{"compound": "reaction Ru(dmbd)(CO)3* + O* → Ru(CO)3* + CH3C(CH2)C(CH3)CH2O* on Ru(10-15) precovered with 5.9 O per nm²", "system": "1.69 nm² cell, dmbd: 2,3-dimethylbutadiene", "method": "rev-vdW-DF2", "remark": "this method missed its lab check on clean surfaces' barriers; the layer rearranges into a higher form than its reference, and a lower one may exist; the search may have missed a lower arrangement of the layer; the clean surface was searched harder than the layer; only an estimate, as no saddle converged; it binds differently on the clean surface; the clean surface's cell may differ in width", "energy of the transition state less that on the clean surface, both relative to the gas [eV]": 2.62}